Calculated properties

InHoO₃ [Pnma] was studied in r²SCAN (remark: 4f moments left out), where its total magnetic moment per atom equals 0.00 μ_B/atom.
Within HSE06, Ba₂Si [Fm-3m] is found to have a total magnetic moment per atom of 0.00 μ_B/atom.
Within r²SCAN, W₁₇Ta₅GeSb [P4mm] (remark: the magnetic order is undecided) is found to have a total magnetic moment per atom of 0.01 μ_B/atom.
Within r²SCAN+rVV10, ordered Mg₀.₅HgZn₀.₅Ga₃As₃Se₂ [Pm] is found to have an Eb (hydrogenic donor) of 4.9 meV, an effective donor Bohr radius aD of 107.5 Å and an effective static dielectric constant seen by a point charge of 13.7.
ordered Sr₅.₅Ca₀.₅Si₂Se₅ [P2₁/m] was studied in r²SCAN, where its theoretical energy gap equals 1.29 eV.
Ir₄TaSb [I4/mmm] was studied in r²SCAN, where its theoretical energy gap equals 0.00 eV.
Within r²SCAN+rVV10, CO₂TeF₆ [R-3] is found to have a volumetric mass density of 3.26 g cm⁻³, an energy relative to competing phases of 15 meV atom⁻¹ and a cohesive energy of the solid of 4.07 eV/atom.
Ni₃Ce₃Sb₄ [I-43d] was studied in HSE06, where its theoretical energy gap equals 0.87 eV.
Within r²SCAN+rVV10, ordered Tl₃CdBr₁.₅Cl₃.₅ [Pm] is found to have an E_form of -1.19 eV/atom.
Within r²SCAN, scheelite-type YAsO₄ is found to have a lightest principal electron mass of 0.51 m_0, an electron effective mass in the heaviest direction of 0.58 m_0, an energy separation to the next conduction band at the CBM of 1.44 eV, a minimum interband spacing to the next-higher band over near-edge electron states of 1.31 eV, a splitting between the spin-up and spin-down conduction band minima of 0.00 eV and a mh* along the lightest direction of 2.93 m_0.
Within r²SCAN, In₂Mg₄CuAgS₈ [Pm] is found to have a volumetric mass density of 3.45 g cm⁻³, an energy relative to competing phases of 23 meV atom⁻¹ and a cohesive energy of the solid of 3.74 eV/atom.
The (10-10) surface of Ru3B2 [P63/mmc] was studied in r²SCAN, where its work function Φ equals 4.82 eV.
Within r²SCAN, Ir₁₃Co₅Mn₂ [Cm] (remark: the magnetic order is undecided) is found to have a largest atomic magnetic moment of 3.52 Bohr magnetons, a magnetic polarization J of 0.00 T, an absolute spin polarisation at the Fermi level of 0.00 % and a ferromagnetic stabilization energy relative to the lowest competing magnetic order of -69 meV per magnetic atom.
La₂Sr₂₉O₃₂ [I4/mmm] was studied in r²SCAN, where its bulk elastic modulus equals 91 GPa.
SiOS₃ [P3₁] was studied in r²SCAN+rVV10, where its total magnetic moment per atom equals 0.00 μ_B/atom.
A (001)-oriented surface of ordered Sr₀.₅Ca₀.₅I₂ [P2₁2₁2₁] was studied in r²SCAN+rVV10, where its E_surf equals 0.29 J m-2.
TiAlBi₅Si₅O₂₁ [P1] was studied in B3LYP, where its E_form equals -2.38 eV/atom.
ordered BeGe₀.₅Si₀.₅N₂ [Pc] was studied in r²SCAN, where its total magnetic moment per atom equals 0.00 μ_B/atom.
Within r²SCAN+rVV10, Bi₂₄Pd₈Ba [Pm-3] is found to have a volumetric mass density of 10.35 g cm⁻³, a cohesive energy of the solid of 3.21 eV/atom and an electronic DOS g(EF) of 0.542 per eV per atom.
Within r²SCAN+U, V₄AlMg₂LiO₈ [I-42d] is found to have a largest atomic magnetic moment of 2.18 Bohr magnetons, a magnetic polarization J of 0.00 T and a ferromagnetic stabilization energy relative to the lowest competing magnetic order of -251 meV per magnetic atom.
Within r²SCAN, ordered BeSiAs₁.₅P₀.₅ [C2] is found to have a V/N of 18.4 Å³ per atom.
Within r²SCAN+rVV10, a (001)-oriented surface of AlRh₂Ni₂NaKSi₃ [P4/nmm] (no spin) is found to have a work function Φ of 2.29 eV.
A (10-11)-oriented surface of Co₁₇Y₂ [P6₃/mmc] was studied in r²SCAN, where its E_surf equals 2.17 J m-2.
Within r²SCAN, La₄TlKO₄Te₃ [Cmmm] is found to have a bulk elastic modulus of 42 GPa.